When Ca3MgAl8 (P-4m2) is calculated with r2SCAN meta-GGA, the bulk modulus is 62 GPa. We ran r2SCAN meta-GGA on a (221)-oriented Cu3Au-type Cu₃Pt surface and found that its work function φ is 4.82 eV. When Y4SiTe3 (P2/c) is calculated with r2SCAN meta-GGA, the modulus of rigidity is 37 GPa and the Young's modulus E is 93 GPa. When B₉C₂N₉ (Pm) is calculated with r2SCAN+rVV10, the volume per atom is 8.8 Å³ per atom. We ran r2SCAN+rVV10 on ZrCu₂BaS₄ (P222₁) and found that its volume per atom is 24.8 Å³ per atom. When a (110)-oriented Ag₂CeO₃ surface (C2/m) is calculated with r2SCAN meta-GGA, the surface formation energy is 0.57 J/m². We ran HSE06+D3 on Ga₇Zn₄O₄N₇HF (Pmn2₁) and found that its total magnetic moment per atom is 0.00 Bohr magnetons per atom. When Cu2Ti5O11 (P-1) is calculated with r2SCAN+U, the volume per atom is 12.9 Å³ per atom. We ran r2SCAN, against HSE06's band edges on interstitial Li in alpha-quartz SiO2 (P3221) and found that its donor level below the CBM is 1.41 eV and its deepest defect energy level (above the VBM or below the CBM, whichever is closer) is 1.41 eV. When aeschynite-type WCrYO₆ is calculated with r2SCAN meta-GGA, the maximum local magnetic moment is 2.34 μB, the volume magnetization μ0M is 0.00 T and the min(E_non-FM) − EFM is -7 meV per magnetic atom. When a (0001)-oriented MnZnTeO₆ surface (P312) (on: cation) is calculated with r2SCAN+U, the H₂O adsorption energy at a metal or metalloid cation site is -1.10 eV, the NH₃ adsorption energy at a metal or metalloid cation site is -1.53 eV and the cation-site adsorption energy of H₂O relative to that of NH₃ is 0.42 eV. We ran r2SCAN meta-GGA on Pt₂Co (C2/m) and found that its bulk modulus is 238 GPa. When Ag2Te (P212121) is calculated with r2SCAN+rVV10, the modulus of rigidity is 19 GPa and the Young's modulus E is 51 GPa. When Zn₂MgO₃ (P6₁) is calculated with the study of doping limits (r2SCAN, against HSE06's band edges), the depth of the n-type pinning level below the bottom of the conduction band is -1.39 eV and the p-type doping limit above the VBM is 0.13 eV. We ran the study of doping limits (r2SCAN+rVV10, against HSE06's band edges) on HfRaSe₃ (Pnma) and found that its p-type doping limit above the VBM is -0.60 eV and its depth of the n-type pinning level below the bottom of the conduction band is -0.85 eV. We ran HSE06 hybrid DFT on Sc4Hf3O12 (P1) and found that its calculated Eg is 6.01 eV. When TbKS₂ (R3̄m) is calculated with r2SCAN meta-GGA, the ionisation energy of a hydrogen-like donor is 100.32 meV, the orbit radius of a donor electron in the hydrogenic model is 6.7 Å and the static dielectric constant for point-charge screening is 11.1. When Cu₄As₇TeO₂₄ (C2) is calculated with r2SCAN meta-GGA (remark: the magnetic order is undecided), the maximum local magnetic moment is 0.61 μB. When a (310)-oriented GaY₅S₄ surface (I4/m) is calculated with r2SCAN meta-GGA, the r2SCAN energy change on adsorption of NH₃ without dissociation is -0.91 eV. We ran r2SCAN+rVV10 on a (112̄6)-oriented Cu₃La surface (R3̄m) and found that its surface formation energy is 1.28 J/m². When Tc₃C (P6̄m2) is calculated with DFT (PBEsol), the modulus of rigidity is 194 GPa and the Young's modulus E is 493 GPa. We ran r2SCAN meta-GGA on Ga₆Ca₅O₁₄ (Cc) and found that its volume per atom is 12.6 Å³ per atom. We ran r2SCAN meta-GGA on interstitial H in Ti2VOs3 (P-3m1) and found that its binding energy for single-H insertion is -0.75 eV, its ΔV_rel(H_i) is 3.9 Å³ and its net spin moment change of the simulation cell after inserting one hydrogen atom is -2.64 μB. When Mn₈VSi₂B₉ (Cmcm) is calculated with r2SCAN meta-GGA, the E_surf for the lowest-energy termination of the most easily formed face is 1.80 J/m², the work function ϕ of the energetically favoured termination of the easiest-to-form crystal face is 4.92 eV and the silicon share of the lowest-energy facet viewed down the surface normal is 88 %.